Computed values

formula & system & theory & remark & Fermi level at the -1/-2 charge-state crossover, relative to the monolayer WS2 VBM [eV] \\
\hline
interstitial O near the interface of amorphous HfO2 on monolayer WS2 & 0.1 Å into the monolayer WS2 from interface 1, bonded to 1 S at charge 0, bonded to 1 H + 1 Hf at charge -2 & r²SCAN+rVV10 & one site in one model; one charge is only metastable; the defect moves or rebonds away from this site; its depth differs with its charge; the same calculation in HSE06 missed its lab check & -0.10 \\